Simulation summary

Crystal, Space group, Functional, Result
Sn4Rh4CaSr3, "I4mm, no. 107", SevenNet-l3i5 (machine-learned potential), G_VRH 5.91 GPa; Hill-averaged Young's modulus 16.60 GPa; max. Γ phonon freq. (computed cell) 181.8 cm-1; SrRhSn–CaRhSn mixing energy (P4/nmm endmembers as reference) 0.071 meV/atom; Poisson's ratio from the Hill-averaged bulk and shear moduli 0.404; aggregate compressional wave velocity V_P 2.451 km s⁻¹
Al6CuAg3, "P-3m1, no. 164", SevenNet-l3i5 (machine-learned potential), G_VRH 17.03 GPa; Hill-averaged Young's modulus 48.03 GPa; elastic constant C11 104.8 GPa; elastic constant C12 76.65 GPa; elastic constant C13 76.45 GPa; elastic constant C33 134.9 GPa
Na2Zn2GeSn, "P-6m2, no. 187", PET-OMat-S (machine-learned potential), G_VRH 20.13 GPa; Hill-averaged Young's modulus 50.88 GPa; elastic constant C11 85.22 GPa; elastic constant C12 21.31 GPa; elastic constant C13 24.78 GPa; elastic constant C33 36.51 GPa
In3PAsSb, "Cm, no. 8", PET-OMat-S (machine-learned potential), G_VRH 24.34 GPa; Hill-averaged Young's modulus 62.13 GPa; Poisson's ratio from the Hill-averaged bulk and shear moduli 0.276; Vickers hardness H_V from an empirical formula 3.675 GPa; aggregate compressional wave velocity V_P 3.905 km s⁻¹; transverse wave speed c_T in a polycrystalline solid 2.171 km s⁻¹